DFT results

| Compound | Case | Functional | Bader charge of O (one atom 1.1 Å from the defect's centre) [e] | Bader charge of O (mean over 2 atoms 2.3 Å from the defect's centre) [e] | Bader charge of O (one atom 2.6 Å from the defect's centre) [e] | Bader charge of Al (one atom 2.6 Å from the defect's centre) [e] | Bader charge of O (one atom 2.7 Å from the defect's centre) [e] | Bader charge of O (mean over 2 atoms 2.8 Å from the defect's centre) [e] |
|---|---|---|---|---|---|---|---|---|
| alpha-alumina | lanthanum–carbon complex (LaAl–CAl), defect charge of -1 | DFT (r2SCAN) | -1.45 | -1.62 | -1.62 | 2.50 | -1.49 | -1.58 |